Calculated properties

[r2SCAN] Al(SeH)Se (Pm), (001) surface: γ_surf = 0.09 J/m^2
[HSE06] Ba₃FeO₅ (Pnma): maximum local magnetic moment = 2.92 μ_B, volume magnetization μ_0M = 0.00 T, E(lowest non-FM order) − E(FM) = -3 meV per magnetic atom
[r2SCAN] AlAsO₄ (I4̄): bulk elastic modulus = 23 GPa; vs measured: AlAsO4 (trigonal, P3121): bulk modulus 36 GPa
[GW (G₀W₀@r²SCAN)] MgAgAs-type GePtTi, start: r²SCAN: calculated electronic band gap = 1.19 eV
[HSE06] Ba₃I₂Si (Fddd): calculated minimum direct band gap = 0.58 eV
[DFT (HSE06)] CuMnO₄V (Cmcm): HSE06 generalized Kohn–Sham gap underlying the G₀W₀ calculation = 2.58 eV
[HSEsol] CaSb₂Te₄ (R3̄m): calculated electronic band gap = 0.79 eV
[r2SCAN] B₃Mn₅ (I4/mcm): bulk elastic modulus = 194 GPa
[r2SCAN] BaMg₂O₈P₂ (R3̄): bulk elastic modulus = 77 GPa
[HSE06] Be₂SeTe (I4̄2d): calculated minimum direct band gap = 2.93 eV
[AFQMC on cohesion (against r²SCAN)] Sr2ZnP2 (I4/mmm): change in cohesive energy on going from DFT to auxiliary-field QMC = -0.09 eV per atom
[HSE06+D3] chalcopyrite CuGaTe2 (I-42d): calculated electronic band gap = 1.58 eV; vs measured: band gap 1.23 eV (chalcopyrite)
[r2SCAN] Cu₃O₁₂Ru₄Sr (Im3̄): bulk elastic modulus = 234 GPa
[r2SCAN] NiTaV (Amm2), (120) surface plane, NSP calculation: γ_surf = 2.94 J/m^2
[HSE06] AsBaNa (P6̄2m): calculated minimum direct band gap = 1.36 eV
[r2SCAN] Sr5(BO3)3Br (C2221): enthalpy of formation = -3.04 eV per atom